Calculated properties

formula & system & theory & remark & E$_{ads}$ before reaction (negative = bound) [eV] & reaction energy after desorption of the gaseous product, relative to the separated reactants [eV] & energy of the separated products relative to the separated reactants, at the best site found [eV] & reaction energy excluding product desorption (separated reactants to adsorbed products) [eV] & desorption energy of the gaseous product [eV] \\
\hline
hydroxylated α-cristobalite SiO$_2$(101) with 4.9 single silanols per nm² & reaction O-WCl4* + Si2H6 → O-WHCl3* + SiH2(SiH3)Cl (ligand swap with a co-reactant; following O-H* + WCl5 → O-WCl4* + HCl; the grafted W is bonded to one O and one OH of the surface), 1.63 nm² cell & RPBE//r2SCAN+rVV10 & not checked against measurements; the reference surface relaxed to a lower form & 0.23 & -0.16 & 0.17 & 0.36 & -0.52 \\